Simulation summary

Calculations on SnCl4 adsorbed on hydroxylated monoclinic ZrO2(-111), with 4.5 bridging OH per nm² (coverage 0.75 per nm², intact) with r2SCAN+rVV10 (remark: not checked against measurements; a bond of the surface opens) yield an E$_{ad}$ (negative values indicate attraction to the surface) of -2.75 eV.
With rev-vdW-DF2//r2SCAN+rVV10, we obtain for NO on α-cristobalite SiO$_2$(101) with 2.4 trimethylsiloxy and 2.4 OH groups per nm² (coverage 0.61 per nm², intact) (remark: not checked against measurements; one of several forms of this termination; at best metastable, as a reacted form is lower in r2SCAN+rVV10) an E$_{ad}$ (negative values indicate attraction to the surface) of -0.23 eV.
Calculations on tBuOH adsorbed on β-Si3N4(0001) with 6.0 NH2 and 6.0 NH per nm² (coverage 0.67 per nm², intact) with ωB97M-V//r2SCAN+rVV10 (remark: not checked against measurements) yield an E$_{ad}$ (negative values indicate attraction to the surface) of -0.63 eV.
Calculations on HNMe2 adsorbed on bare TiN(100) (coverage 0.86 per nm², intact) with vdW-DF2 (remark: the same calculation in r2SCAN+rVV10 missed its lab check) yield an E$_{ad}$ (negative values indicate attraction to the surface) of -0.94 eV.
Calculations on SiHI$_3$ adsorbed on NiSi(111) exposing both Ni and Si atoms with r2SCAN+rVV10//rev-vdW-DF2 (remark: the same calculation in rev-vdW-DF2 missed its lab check) yield an adsorption energy, with more negative values meaning stronger binding of -0.82 eV and a reaction energy to form it from the gases HI, SiH$_4$ and H$_2$ of -2.92 eV.
With optB88-vdW//rev-vdW-DF2, we obtain for SiClF$_3$ adsorbed on Si-terminated IrSi(011) (axes b < a < c) (remark: the same calculation in rev-vdW-DF2 missed its lab check) an adsorption energy, with more negative values meaning stronger binding of -0.39 eV and a ΔE$_{form}$ (ref. HF(g), SiH$_4$(g), HCl(g), H$_2$(g)) of -5.21 eV.
Calculations on C$_2$H$_2$/Ru(10$\bar{1}$1) with optB88-vdW//rev-vdW-DF2 (remark: the same calculation in rev-vdW-DF2 missed its lab check) yield an adsorption energy, with more negative values meaning stronger binding of -3.18 eV and a formation energy relative to CH$_4$(g) and H$_2$(g) of 1.25 eV.
With r2SCAN+rVV10, we obtain for HfF$_4$ on Co(0001)-(1×1)-H with H in fcc hollow sites (coverage 1.19 per nm², intact) (remark: not checked against measurements) an E$_{ad}$ (negative values indicate attraction to the surface) of -0.42 eV.
With RPBE//rev-vdW-DF2, we obtain for MoOCl4 adsorbed on Si-terminated tetragonal MoSi2(112) precovered with 19.4 Mo per nm² (1.24 nm² cell) (remark: the same calculation in rev-vdW-DF2 missed its lab check on clean surfaces; the surface itself rearranges; the layer rearranges into a lower form than its reference; an adsorbed state may be short-lived; it may split as it lands) an adsorption energy, with more negative values meaning stronger binding of -5.84 eV.
With RPBE//rev-vdW-DF2, we obtain for SiH$_3$F adsorbed on Si-terminated PtSi(011) (axes b < a < c) (remark: the same calculation in rev-vdW-DF2 missed its lab check) an adsorption energy, with more negative values meaning stronger binding of 0.13 eV and a reaction energy to form it from the gases HF, SiH$_4$ and H$_2$ of -0.84 eV.
With r2SCAN+rVV10, we obtain for RuO$_4$/(2×1)-O/W(110) with half a monolayer of threefold-site O (coverage 0.88 per nm², intact) (remark: not checked against measurements; at best metastable, as a reacted form is lower in r2SCAN+rVV10) an E$_{ad}$ (negative values indicate attraction to the surface) of -4.05 eV.
With RPBE-D3//r2SCAN+rVV10, we obtain for GaMe3 adsorbed on amorphous Al2O3 with 7.2 OH per nm² (coverage 0.90 per nm², intact) (remark: not checked against measurements; one small patch, and a learned potential made the glass; the surface is metastable, as it has a lower form; a bond of the surface opens) an E$_{ad}$ (negative values indicate attraction to the surface) of -1.06 eV.
Calculations on cyclo[CH(SiI3)CHCHCHCH] adsorbed on Ni-terminated δ-Ni2Si(100) (axes b < a < c) with RPBE//rev-vdW-DF2 (remark: the same calculation in rev-vdW-DF2 missed its lab check) yield an adsorption energy, with more negative values meaning stronger binding of -0.63 eV and a ΔE$_{form}$ (ref. HI(g), SiH$_4$(g), CH$_4$(g), H$_2$(g)) of 4.25 eV.
Calculations on RuCp2 adsorbed on a free monolayer of MoS2 (coverage 0.72 per nm², intact) with RPA@PBEsol//r2SCAN+rVV10 (remark: not checked against measurements) yield an E$_{ad}$ (negative values indicate attraction to the surface) of -0.41 eV.
With rev-vdW-DF2, we obtain for SiHMe3 adsorbed on bare Cu(111) (coverage 1.14 per nm², intact) (remark: the same calculation in r2SCAN+rVV10 missed its lab check) an E$_{ad}$ (negative values indicate attraction to the surface) of -0.54 eV.
With rev-vdW-DF2, we obtain for CH$_3$NH$_2$ adsorbed on the Si-terminated HfSi(210) surface (b < c < a) (remark: this method missed its lab check) an adsorption energy, with more negative values meaning stronger binding of -1.49 eV and a reaction energy to form it from the gases CH$_4$, NH$_3$ and H$_2$ of -0.45 eV.
With rev-vdW-DF2//r2SCAN+rVV10, we obtain for benzotriazole adsorbed on bare monoclinic WO3(001) (coverage 0.92 per nm², intact) an E$_{ad}$ (negative values indicate attraction to the surface) of -1.33 eV.
Calculations on SiMe3Cl adsorbed on fluorinated monoclinic HfO2(001), with 7.6 bridging F per nm² (coverage 0.95 per nm², intact) with rev-vdW-DF2//r2SCAN+rVV10 (remark: not checked against measurements; one of several forms of this termination; the surface is metastable, as it has a lower form; at best metastable, as a reacted form is lower in r2SCAN+rVV10) yield an E$_{ad}$ (negative values indicate attraction to the surface) of -0.68 eV.
With RPBE-D3//r2SCAN+rVV10, we obtain for C$_2$H$_4$ on amorphous InGaZnO$_4$ with 6.9 OH/nm² (coverage 0.86 per nm², intact) (remark: not checked against measurements; one small patch, and a learned potential made the glass; the surface is metastable, as it has a lower form; a bond of the surface opens) an E$_{ad}$ (negative values indicate attraction to the surface) of -0.63 eV.
With r2SCAN+rVV10, we obtain for Hf(OiPr)4 adsorbed on hydroxylated anatase TiO2(001), with 4.7 terminal OH per nm² (coverage 0.39 per nm², intact) (remark: not checked against measurements; distant slab atoms move, so it may depend on the cell's size; the real surface's reconstruction is left out; counts from the monomer, though the vapour can be largely dimers) an E$_{ad}$ (negative values indicate attraction to the surface) of -2.94 eV.
Calculations on PH$_3$ on the unhydroxylated clean wz-ZnO(10$\bar{1}$0) surface (coverage 0.75 per nm², intact) with HSE06-D3//r2SCAN+rVV10 (remark: not checked against measurements) yield an E$_{ad}$ (negative values indicate attraction to the surface) of -1.05 eV.
With HSE06-D3//r2SCAN+rVV10, we obtain for CO$_2$ on the fully Si–H terminated Si(111) surface (coverage 0.87 per nm², intact) (remark: not checked against measurements) an E$_{ad}$ (negative values indicate attraction to the surface) of -0.16 eV.
With vdW-DF2, we obtain for HCHO adsorbed on the clean Si-Co-Si-terminated CoSi$_2$(111) surface (coverage 0.91 per nm², intact) (remark: not checked against measurements) an E$_{ad}$ (negative values indicate attraction to the surface) of -0.80 eV.
With vdW-DF2, we obtain for WF6 adsorbed on bare θ-TaN(0001), ending in Ta (coverage 1.12 per nm², intact) (remark: the same calculation in r2SCAN+rVV10 missed its lab check; the surface is metastable, as it has a lower form; at best metastable, as a reacted form is lower in r2SCAN+rVV10) an E$_{ad}$ (negative values indicate attraction to the surface) of -2.36 eV.